According to r2SCAN, an Al-on-Mg substitution (AlMg) (9-fold site) in intermetallic Mg2AuGa2 [No. 12] (sublattice concentration 1/12) has a substitutional energy of 0.64 eV.

At the rVV10 level, a Bi-on-Hf substitution (BiHf) (site 1 of 2) in titanium hafnium tantalum selenide TiHf2TaSe8 [No. 10] (sublattice concentration 1/4) shows a substitutional energy of 4.10 eV.

According to r2SCAN, an I-on-Se substitution (ISe) in titanium monoselenide [No. 187] (sublattice concentration 1/18) has a substitutional energy of 2.57 eV.

According to PET-OMat-S (machine-learned potential), Nb substituting for Si in chalcopyrite MgSiP2 [I-42d] (1 in 10) has a substitutional energy of 0.93 eV.

At the r2SCAN-L level, a Hf-on-vanadium substitution (Hf_V) in intermetallic VZn7 [No. 225] (sublattice concentration 1/4) (remark: doubtful: it includes the strain energy of another functional's geometry) shows a substitutional energy of -0.22 eV.

According to PET-OMat-S (machine-learned potential), an Ag-on-Pt substitution (AgPt) in intermetallic PtNi3CuAl3 [No. 99] (sublattice concentration 1/4) has a substitutional energy of 1.25 eV.

According to r2SCAN+SOC, a Cd-on-In substitution (CdIn) (site 2 of 5) in AlIn5PSb5 [No. 1] (sublattice concentration 1/20) (remark: doubtful: it includes the strain energy of another functional's geometry) has a substitutional energy of 0.35 eV.

At the PBEsol level, a Br-on-O substitution (Br_O) (4-fold site) in yttrium vanadium oxide YVO3 [No. 62] (sublattice concentration 1/24) shows a substitutional energy of 6.00 eV.

According to r2SCAN+rVV10, As substituting for P in P2S3 [Pmn21] (1 in 16) (remark: doubtful: it includes the strain energy of another functional's geometry) has a substitutional energy of 0.07 eV.

According to r2SCAN, a Pt-on-Al substitution (PtAl) (site 1 of 3) in intermetallic TiAl2 [No. 65] (sublattice concentration 1/24) has a substitutional energy of -1.47 eV.

At the LDA level, a Bi-on-Ge substitution (BiGe) in germanium diselenide [No. 122] (sublattice concentration 1/16) (remark: doubtful: it includes the strain energy of another functional's geometry) shows a substitutional energy of 1.45 eV.

At the mBEEF level, a Hg-on-Al substitution (HgAl) in B3 aluminum antimonide (sublattice concentration 1/27) (remark: doubtful: it includes the strain energy of another functional's geometry) shows a substitutional energy of 1.20 eV.